DFT results

BeV$_4$Se$_7$S in #160, temperature: 300 by Boltzmann equation in r2SCAN → mean width of the phonons, as a share of their frequency, at 300 K by the Boltzmann equation in r2SCAN 0.96 %, share of the lattice thermal conductivity that is tunnelling between modes at 300 K by the Boltzmann equation in r2SCAN 1.09 %
platinum uranium sulfide Pt₂US₄ in I4₁/a by r²SCAN → largest atomic moment 2.01 μB, magnetisation 0.17 T, lead of parallel spins over the best other order 2 meV per magnetic atom
Rh3AlBi2 in P63/mcm by r²SCAN → formation energy -0.17 eV per atom
WTcSiP(013) in #25 by r²SCAN → surface energy 2.33 J/m²
ScZr$_2$Te$_2$ in #107 by r2SCAN+rVV10 → largest atomic moment 0.75 μB, magnetisation 0.00 T, size of the spin polarisation at Fermi level 0.00 %, lead of parallel spins over the best other order -51 meV per magnetic atom
Nb$_5$C$_4$N(001) in #87 by r²SCAN → surface energy 1.52 J/m²
Sc5NbN6 in C2/m by r²SCAN → net magnetic moment 0.00 μB per atom
Mg$_7$In$_4$ in #187 by r²SCAN → shear modulus 24 GPa, Young's modulus 60 GPa